Computed values

According to r2SCAN, the (11-1) surface of lithium nickel oxide Li2Ni5O9 (P1) (remark: may be polar) has an E_surf of 1.05 J m-2.

According to Meep, on PBEsol, Ti3Ni13 (P4/mmm) (gap: HSE06, wavelength: 193, period: 100, width: 30, height: 150) has a WGP extinction ratio at 193 nm of 9.7 dB and a 193 nm transmittance as a wire-grid polarizer of 26 %.